Computed values

| Formula | Symmetry | Case | Functional | Remark | Combined contribution of all hafnium atoms to the net spin magnetisation [electrons] | Combined contribution of all oxygen atoms to the net spin magnetisation [electrons] | Combined contribution of all scandium atoms to the net spin magnetisation [electrons] |
|---|---|---|---|---|---|---|---|
| monoclinic hafnium dioxide | P2$_{1}$/c | Sc$_{Hf}$–Sc$_{Hf}$ pair, charge -1, spin 1/2, about C1 symmetry | PBEsol on HSE06 geometries | this charge is never the stable one | -0.03 | 1.05 | -0.02 |